[PBEsol] monoclinic CdMnS2 [Cm]: electron effective mass m* = 0.09 m0
[PBE] trigonal ordered Cd0.5Zn0.5Te [P3m1], -0.8% biaxial strain in the (0001) plane: electron effective mass m* = 0.06 m0